Simulation summary

compound	theory	remark	adsorption energy referenced to the isolated gas-phase atom (negative if bound) [eV]
C/Ni(111) (single adatom)	r2SCAN+rVV10	not checked against measurements	-6.657
C/Ti(0001) (single adatom)	DFT-PBEsol	not checked against measurements; the adatom is metastable, as it's lower once it enters or rearranges the surface; the program warned about an electronic state	-8.812
isolated Cu adatom on strained Ru(0001) (in-plane εxx = εyy = −1.5%)	DFT-PBEsol	the same calculation in r2SCAN+rVV10 missed its lab check on metal adatoms	-3.591
one Ir adatom on Ir(111) with substitutional Cu at x = 0.25 in the first atomic layer	RPBE	the same calculation in r2SCAN+rVV10 missed its lab check on metal adatoms; the added element's arrangement is assumed	-5.285
S/Co(0001) (single adatom)	r2SCAN+rVV10	not checked against measurements	-5.325
Cu adatom on Cl-covered Cu(100) (θ = 0.25 ML)	DFT-PBEsol	the same calculation in r2SCAN+rVV10 missed its lab check on metal adatoms; the added element's arrangement is assumed	-3.282
isolated Fe adatom on single-layer MoS2	DFT-PBEsol	the same calculation in r2SCAN+rVV10 missed its lab check on metal adatoms	-2.873
single Cu adatom on uncoated NiAl(110)	rev-vdW-DF2	the same calculation in r2SCAN+rVV10 missed its lab check on metal adatoms	-3.049
single Cu adatom on the W_0.75Al_0.25 top layer of W(110)	r2SCAN+rVV10	this method missed its lab check on metal adatoms; the added element's arrangement is assumed	-3.858
single Cu adatom on a 1-ML pseudomorphic Ru overlayer on Ta(110)	DFT-PBEsol	the same calculation in r2SCAN+rVV10 missed its lab check on metal adatoms; the clean slab's structure differs between functionals; the added element's arrangement is assumed	-3.888
a single Mo adatom on bare TiN(111), ending in Ti	r2SCAN+rVV10	this method missed its lab check on metal adatoms; the program warned about an electronic state; the slab's magnetism may be an artefact	-3.976
a single Pd adatom on Si(111), with one H on each top Si atom	r2SCAN+rVV10	this method missed its lab check on metal adatoms; it lies within the top layers, so is no ordinary adatom	-3.531
one manganese atom adsorbed on a graphene sheet	DFT-PBEsol	the same calculation in r2SCAN+rVV10 missed its lab check on metal adatoms	-0.480
a single Cu adatom on 4H-SiC(0001), with one H on each top Si atom	DFT-PBEsol	the same calculation in r2SCAN+rVV10 missed its lab check on metal adatoms	-1.191
a single Rh adatom on Rh(111) with Ge in a quarter of its top layer	RPBE	the same calculation in r2SCAN+rVV10 missed its lab check on metal adatoms; the added element's arrangement is assumed	-3.856
Mo/Re(0001) (single adatom)	DFT-PBEsol	the same calculation in r2SCAN+rVV10 missed its lab check on metal adatoms	-5.744